Computed values

r2SCAN with HSE06 band edges run on pyrochlore Y2Ge2O7 in Fd-3m, Al on Ge's site (remark: further charges may be stable) finished: PL FWHM (300 K, electron capture, initial charge 0) = 0.68 eV
r2SCAN run on Ruddlesden–Popper La4Co3O10(10-1) in P21/c, terminated by O (out of LaO2) over La0.5O0.5 (out of LaO2), La0.5O1.5 (out of LaO2), Co, LaO (out of LaO2), O, Co, O, LaO2, Co, LaO2, LaO2, Co, LaO2 and O finished: isotropic surface stress f (tensile positive) = 1.1 N/m